Task: estimate the hybrid DFT (HSE06) result for Mg4CdAl3Cr4S16 (P2/m, No. 10).
Answer: V/N 19.2 A^3/atom

Task: estimate the r2SCANh result for Ag2ZnSnSeS3 (Cm, No. 8).
Answer: V/N 23.7 A^3/atom

Task: estimate the DFT (r2SCAN) result for Sr3InO (Pm-3m).
Answer: V/N 28.2 A^3/atom

Q: What does DFT (r2SCAN) give for Ti2FeRu3Rh2B2 (P2/m)?
A: The V/N is 12.4 A^3/atom.

Q: What does r2SCAN+rVV10 give for Tl2SnSb2Te6 (P-31m, No. 162)?
A: The V/N is 34.8 A^3/atom.

Q: What does hybrid DFT (HSE06) give for ordered Mg0.0625Cd0.9375O (Im-3m, No. 229)?
A: The V/N is 12.8 A^3/atom.

Q: What does r2SCAN+rVV10 give for Sc3Ti5N8 (R-3m)?
A: The V/N is 10.0 A^3/atom.

Task: estimate the DFT (r2SCAN) result for CdAlSbTe (R3m, No. 160).
Answer: V/N 32.0 A^3/atom